DFT results

crystal	space group	theory	average volume per atom [Å³ per atom]
RuCu₈	I4/mmm, #139	PBEsol	12
Cu₂HgGeS₂Se₂	C2, #5	r2SCAN0	21
AuVO₃	Cm, #8	optB88-vdW	16
Cu₂CaGeTe₄	I-42m, #121	PBEsol	30